Calculated properties

When Nb₄MnC₂S₄ (P2/m, no. 10) is calculated with LAK, the density of electronic states g(E) within roughly 0.4 eV on either side of the Fermi level is 0.331 states/eV per atom, the DOS spin polarization near EF is 5.26 % and the highest spin moment of any atom is 3.728 μB.

When a (110) surface slab of scandium monoselenide (thickness of about 12 Å, with substitution of the outermost Se by S) is calculated with PBE, the density of electronic states g(E) within roughly 0.2 eV on either side of the Fermi level is 0.586 states/eV per atom.

We ran PBEsol on a neutral S monovacancy (V_S) in hexagonal zinc sulfide (supercell of 36 atoms, under zinc-rich conditions) and found that its formation energy is 2.13 eV.

When the (11-20) surface of InGaSb2 (P3m1) (9.1 Å film) is calculated with TPSS, the ionization potential is 4.76 eV.

When a sheet of GaTe (R3m) (2 layers) is calculated with HSE06@PBE (remark: doubtful), the ionization potential is 5.14 eV. Experimentally, GaTe (C2/m) has an ionisation energy of 4.95 eV.

We ran BLYP on L11 PtCu(10-10) surface (R-3m, no. 166) (thickness t = 4.7 Å) and found that its calculated E_gap is 0.00 eV.

When the (11-20) surface of TlInS2-II (R-3m) (7.7 Å film) is calculated with PBE, the calculated E_gap is 1.05 eV. As measured, bulk TlInS2 (C2/c) has a band gap of 2.2 eV (indirect).

When Pb₃S₂Se (P-1, no. 2) is calculated with PBEsol, the calculated E_LUMO − E_HOMO is 0.171 eV.